Simulation summary

Formula & Functional & Remark & Reaction energy with each species adsorbed separately [eV] \\
\hline
the reaction Ru(C2H5)Cp(CO)2* → Ru(CH3CH)Cp(CO)2* + H* on Ru(0001) & rev-vdW-DF2 & this method puts whole depositions too far uphill & -0.70 \\
CCHCHCC* → CHCC* + CHC* on Mo(111) & rev-vdW-DF2 & not checked against measurements & -0.33 \\